DFT results

## CH3C(O)CHC(CH2)O adsorbed on the Pt(111) surface
r2SCAN+rVV10//rev-vdW-DF2 results
remark: the same calculation in rev-vdW-DF2 missed its lab check
formation energy referenced to gas-phase CH4, H2O and H2: 5.31 eV

## amorphous InGaZnO4 (quenching rate = 270 K/ps) with one O atom replaced by F, at an O site originally bonded to Ga at 1.88 Å, In at 2.08 Å, Zn at 2.28 Å, In at 2.36 Å, Fermi level at the conduction band minimum, against ½F2 and ½O2
HSE06 (relaxed in HSE06) results
remark: a learned potential made the glass; not checked against measurements; one site in one model; includes a lasting rearrangement of the glass
formation energy in charge state -1: 0.09 eV

## CH3C(O)O adsorbed on the Cu(111) surface
rev-vdW-DF2 results
remark: this method missed its lab check
formation energy referenced to gas-phase CH4, H2O and H2: 1.71 eV

## Ti(HN(CH3)2)(N(CH3)2)N adsorbed on N/Ti-terminated TiN(100)
rev-vdW-DF2 results
remark: this method missed its lab check
ΔE_form (ref. Ti(s), CH4(g), NH3(g), H2(g)): 1.31 eV